We ran DFT-PBEsol on the (001) facet of O4SrTe (space group P2/c) (10.6 Å film) and found that its surface energy is 0.68 J/m2.
When the (010) surface of In2GaAlS6 (space group C2/c) (7.8 Å film) is calculated with HSE03 (remark: doubtful: it includes the strain energy of another functional's geometry), the surface energy is 0.25 J/m2.